1. trigonal Bi$_2$Pb$_2$Se$_5$ in P$\bar{3}$m1: HSE06+D3 highest Γ-point phonon frequency without LO–TO splitting (HSE06) 183 cm^-1, strongest IR line intensity normalized to the sum of all IR intensities, calculated with HSE06 76 %, IR intensity of the strongest mode (HSE06) 3785 km/mol per formula unit, total IR intensity per unit volume (HSE06) 20.17 km/mol per Å³, ν (strongest IR line, HSE06) 74 cm^-1